Calculated properties

Compound & Case & Method & Remark & Radial distance R of the 2 nearest B atoms from As [angstrom] & k_stretch(As–B) for the 2 nearest B atoms [eV/Å²] & Separation between arsenic and its 3rd closest neighbouring boron atom [angstrom] & k_stretch(As–B) for the 3rd nearest B [eV/Å²] & Separation between arsenic and its 4th closest neighboring boron atom [angstrom] & Bond-stretching force constant k between As and its 4th closest B atom [eV/Å²] \\
\hline
c-BN & interstitial As, charge -1 & HSE06 & from a small supercell, whose images affect the defect strongly & 1.83 & 26.3 & 1.84 & 24.0 & 1.85 & 23.7 \\